DFT results

Formula	Method	Remark	Log10 of an upper bound on the high-pressure rate constant in s⁻¹ (200 °C)	Log10 of an upper bound on the high-pressure rate constant in s⁻¹ (300 °C)	Log10 of an upper bound on the high-pressure rate constant in s⁻¹ (400 °C)
the gas-phase reaction MoCl5 → MoCl4 + Cl	a collision-limit estimate on ωB97M(2)//PBE0-D3(BJ)	not checked against measurements	-3.6	-0.1	2.4
gas-phase reaction RhBr → Rh + Br	a collision-limit estimate on r2SCAN-D4//PBE0-D3(BJ)	not checked against measurements; spin-orbit coupling is treated only roughly; a ground state's spin is unsure; the program warned about an electronic state	-23.4	-16.8	-12.2